DFT results

Compound  Symmetry  System  Method  Remark  Result
Hg3Zn4Te7  P1  -  TASK  -  computed width of the largest electronic gap close to EF 1.026 eV; computed energy gap between occupied and unoccupied states 1.026 eV
K2NaFeO3  Cmme  N_O (next to 1 Fe), sublattice concentration 1/12  mTASK  doubtful  computed width of the largest electronic gap close to EF 1.447 eV